At the r²SCAN level, a neutral Zn-on-Hg antisite in Hg2Zn3Se5 [Cm] (30-atom cell, from the pure elements) shows an energy of formation of -1.13 eV.
According to r²SCAN, a neutral Br vacancy in CsNiBr3 [P63/mmc] (30-atom cell, from the pure elements) has an energy of formation of 2.31 eV.
According to r²SCAN, a neutral B interstitial (B_{i}) in MgB [R-3m] (52-atom cell, B-rich growth conditions) has an energy of formation of 1.87 eV.
According to PET-OMat-S (machine-learned potential), a neutral Zr-site vacancy (V_{Zr}) in Zr2In9 [P-3] (33-atom cell, In-rich growth conditions) has an energy of formation of 0.56 eV.
At the r²SCAN+D3(BJ) level, a neutral V-on-Cu antisite in AgCu3V4O12 [Im-3] (40-atom cell, from the pure elements) (remark: doubtful: it includes the strain energy of another functional's geometry) shows an energy of formation of -4.89 eV.
At the DFT-LDA level, a neutral Ni-site vacancy (V_{Ni}) (site 2 of 4) in Ti2Ni9Sb [P4/mmm] (48-atom supercell, referenced to the pure elements) (remark: doubtful: it includes the strain energy of another functional's geometry) shows an energy of formation of 2.36 eV.
At the r²SCAN level, a neutral Au interstitial (Au_{i}) in YAu2Al3 [P6/mmm] (54-atom supercell, referenced to the pure elements) shows an energy of formation of -0.15 eV.
At the WC level, a neutral S-site vacancy (V_{S}) (site 2 of 2) in Zn7S3Te4 [Imm2] (28-atom supercell, referenced to the pure elements) (remark: doubtful: it includes the strain energy of another functional's geometry) shows an energy of formation of 3.56 eV.
According to r²SCAN, a neutral La-site vacancy (V_{La}) in KLaFe2O6 [P4/mmm] (40-atom supercell, referenced to the pure elements) has an energy of formation of 12.80 eV.
According to r²SCAN, a neutral Sc-on-Cu antisite defect (Sc_{Cu}) in ScCu2Al3 [P6/mmm] (36-atom supercell, referenced to the pure elements) has an energy of formation of 2.04 eV.
At the HSE level, a neutral Sn-on-Si antisite defect (Sn_{Si}) (site 4 of 4) in Sn3Si4 [C2/m] (42-atom cell, Si-rich growth conditions) (remark: doubtful: it includes the strain energy of another functional's geometry) shows an energy of formation of -0.85 eV.
According to rVV10, a neutral Br-site vacancy (V_{Br}) (5-fold site) in KSnFBr2 [P21/m] (30-atom supercell, referenced to the pure elements) has an energy of formation of 3.14 eV.
At the PET-OMat-S (machine-learned potential) level, a neutral Al-site vacancy (V_{Al}) (next to 1 As and 3 P) in GaAl3P3As [Cm] (32-atom supercell, referenced to the pure elements) shows an energy of formation of 4.84 eV.
At the MACE-MPA-0 (machine-learned potential) level, a neutral Ni-site vacancy (V_{Ni}) (site 3 of 3) in Fe2PtPdNi8 [P4/mmm] (48-atom supercell, referenced to the pure elements) shows an energy of formation of 1.45 eV.
At the r²SCAN+SOC level, a neutral Pt-on-Mo antisite defect (Pt_{Mo}) (site 4 of 5) in WMo8Pt3 [P2/m] (24-atom supercell, referenced to the pure elements) (remark: doubtful: it includes the strain energy of another functional's geometry) shows an energy of formation of -0.69 eV.
According to MS0, a neutral Cs vacancy in CsMnCl3 [Pm-3m] (40-atom cell, from the pure elements) (remark: doubtful: it includes the strain energy of another functional's geometry) has an energy of formation of 4.99 eV.
According to HSE, a neutral Ru interstitial (Ru_{i}) in LaRuIn5 [P4/mmm] (28-atom supercell, referenced to the pure elements) (remark: doubtful: it includes the strain energy of another functional's geometry) has an energy of formation of 0.89 eV.
At the r²SCAN+rVV10+SOC level, a neutral C-site vacancy (V_{C}) (next to 6 Ti) in HfTi2C2N [P3m1] (54-atom supercell, referenced to the pure elements) (remark: doubtful: it includes the strain energy of another functional's geometry) shows an energy of formation of 1.45 eV.
At the GGA-PBEsol level, a neutral Ir-on-Au antisite in ScIrAu2 [P4/mmm] (32-atom cell, from the pure elements) shows an energy of formation of 0.00 eV.
At the r²SCAN+D3(BJ) level, a neutral In-on-Mg antisite defect (In_{Mg}) (13-fold site) in Mg6ZnIn2 [P-62m] (27-atom supercell, referenced to the pure elements) shows an energy of formation of 0.31 eV.
At the MS2 level, a neutral Sc-site vacancy (V_{Sc}) (next to 2 C and 4 N) in Sc5CN4 [I4/m] (30-atom supercell, referenced to the pure elements) (remark: doubtful: it includes the strain energy of another functional's geometry) shows an energy of formation of 8.82 eV.
At the r²SCAN level, a neutral Cu-on-Al antisite defect (Cu_{Al}) (14-fold site) in Rh4CuAl3 [Pmmm] (32-atom supercell, referenced to the pure elements) shows an energy of formation of 2.53 eV.
According to PET-OMAD-S (machine-learned potential), a neutral Ag-site vacancy (V_{Ag}) (site 1 of 2) in Ag2CuSiS4 [I-4] (32-atom supercell, referenced to the pure elements) has an energy of formation of 0.90 eV.
According to HSE, a neutral I-site vacancy (V_{I}) in Tl2SeI4 [I4/mmm] (28-atom supercell, referenced to the pure elements) (remark: doubtful: it includes the strain energy of another functional's geometry) has an energy of formation of 1.21 eV.
According to GGA-PBEsol, a neutral Ga-site vacancy (V_{Ga}) (4-fold site) in Ba2CuGa3Al4 [P-4m2] (30-atom supercell, referenced to the pure elements) has an energy of formation of 1.31 eV.
At the GGA-PBEsol level, a neutral Ag-site vacancy (V_{Ag}) in ZrPd2Ag [P4/mmm] (32-atom supercell, referenced to the pure elements) shows an energy of formation of 1.14 eV.
According to r²SCAN+rVV10, neutral He in an interstitial position (He_{i}) in Y3Si2 [P4/mbm] (30-atom cell, Y-rich growth conditions) has an energy of formation of 1.79 eV.
At the MACE-MPA-0 (machine-learned potential) level, a neutral Ba interstitial (Ba_{i}) in BaPtPdIn2 [P4/nmm] (30-atom supercell, referenced to the pure elements) (remark: doubtful) shows an energy of formation of 2.49 eV.
According to DFT-LDA, a neutral P-on-Al antisite (site 1 of 2) in Ga5Al2P7 [Cm] (42-atom cell, from the pure elements) (remark: doubtful: it includes the strain energy of another functional's geometry) has an energy of formation of 3.07 eV.
According to HSE, a neutral Ta-site vacancy (V_{Ta}) (4-fold site) in Ta5B2P [Fmmm] (32-atom supercell, referenced to the pure elements) (remark: doubtful: it includes the strain energy of another functional's geometry) has an energy of formation of 3.43 eV.
At the r²SCAN level, a neutral Zn-on-vanadium antisite defect (Zn_{V}) in V3Zn2N [P4132] (24-atom supercell, referenced to the pure elements) shows an energy of formation of 2.27 eV.
According to DFT-LDA, a neutral Ni-site vacancy (V_{Ni}) (site 3 of 3) in Y2Ni4ZnAs3 [P-4m2] (30-atom supercell, referenced to the pure elements) (remark: doubtful: it includes the strain energy of another functional's geometry) has an energy of formation of 0.85 eV.